Within r2SCAN+rVV10, orthorhombic AgGd₂CsS₄ (Cmcm) is found to have a theoretical density of 5.52 g/cc, an energy relative to the most stable decomposition products of 24 meV atom⁻¹ and a cohesive energy (E_coh) of 4.94 eV/atom. monoclinic indium antimonate (InSbO₄) (P2₁/c) was studied in DFT-r2SCAN, where its theoretical density equals 6.81 g/cc, its energy relative to the most stable decomposition products equals -102 meV atom⁻¹ and its cohesive energy (E_coh) equals 4.44 eV/atom. When InSbO4 (monoclinic) is measured, the density is 6.89 g/cm³.